First-principles data

At the MS-PBEl level, Cr3Si-type Nb3Si shows a density of states within about 0.2 eV of the Fermi level of 1.298 states/eV per atom.
According to DFT-HSE06, MnAgZnIn (P4mm) (-2.25% strain along the [110] axis, no transverse cell relaxation) (remark: doubtful: it relaxed to a cell whose proportions differ from the given one's by over 8%) has a density of states within about 0.2 eV of the Fermi level of 0.277 states/eV per atom, a spin polarisation near the Fermi level of -15.85 %, a largest spin moment on one atom of 4.247 μB, an energy relative to the unstrained cell of 3.573 meV/atom and a uniaxial stress, positive in tension of -2.990 GPa.
At the rSCAN level, Sc3As2S (Immm) (-2% biaxial strain in the (100) plane) (remark: doubtful: the average over energy may be far from the value at the Fermi level itself, and can even change the other way) shows a density of states within about 0.2 eV of the Fermi level of 0.286 states/eV per atom.
At the DFT-r2SCAN level, MgZr2Pd3 (P4/mmm) shows a density of states within about 0.2 eV of the Fermi level of 0.782 states/eV per atom, a Drude plasma energy (mean over directions) of 5.069 eV, a Drude plasma energy (in the basal plane) of 5.516 eV, a Drude plasma energy (along c) of 4.028 eV, a resistivity times mean free path, ρλ (mean over directions) of 10.47 10⁻¹⁶ Ω m² and a resistivity times mean free path, ρλ (in the basal plane) of 8.793 10⁻¹⁶ Ω m².
At the DFT-r2SCAN level, Ag2Cu3Al2 (C2/m) (-3% strain along the [001] axis, no transverse cell relaxation) shows a density of states within about 0.2 eV of the Fermi level of 0.252 states/eV per atom, an energy relative to the unstrained cell of 7.309 meV/atom and a uniaxial stress, positive in tension of -5.625 GPa.
At the HSEsol level, In2GaTe2Se (P-3m1) (biaxially strained by +3% in the (11-20) plane) (remark: doubtful) shows a density of states within about 0.2 eV of the Fermi level of 0.405 states/eV per atom.
According to revTPSS, Cr3Si-type Ti3Pt (sheared by +4.5% between the [001] and [110] axes) has a density of states within about 0.2 eV of the Fermi level of 1.214 states/eV per atom.
According to DFT (LDA), YCuNiB2C (I-4m2) has a density of states within about 0.2 eV of the Fermi level of 0.470 states/eV per atom.
According to BLYP, Pd2In3 (P-3m1) (ε_[0001] = +2.4%, uniaxial) has a density of states within about 0.2 eV of the Fermi level of 0.298 states/eV per atom and a uniaxial stress, positive in tension of 1.536 GPa.
At the DFT-PBEsol level, YCuGe (P63mc) (on the lattice of YAuGe) shows a density of states within about 0.2 eV of the Fermi level of 0.168 states/eV per atom.
According to DFT-r2SCAN, WC-type zirconium monotelluride has a density of states within about 0.2 eV of the Fermi level of 0.142 states/eV per atom.
At the rMS-RPBEl level, In2Au4SbBi (Fmmm) (remark: doubtful) shows a density of states within about 0.2 eV of the Fermi level of 0.449 states/eV per atom.